1. hydroxylated m-HfO2(-111) with 2.3 terminal and 2.3 bridging OH plus 2.3 H2O per nm², etch step *Hf + *OH + HF(g) + NH3(g) → *Hf-F + H2O(g) + NH3(g) (HF turning OH into H2O, with NH3 as the proton's relay), 1.31 nm² surface cell: r2SCAN+rVV10 (remark: the saddle covers only a later part of the step) r(Hf-F) at the TS, bond formed 2.03 Å, r(N-H) at the TS, bond formed 1.04 Å, r(O-H) at the TS, bond formed 1.18 Å, interatomic F-H distance in the activated complex (bond cleaved by the reaction) 1.68 Å, interatomic N-H distance in the activated complex (bond cleaved by the reaction) 1.33 Å, interatomic O-Hf distance in the activated complex (bond cleaved by the reaction) 2.22 Å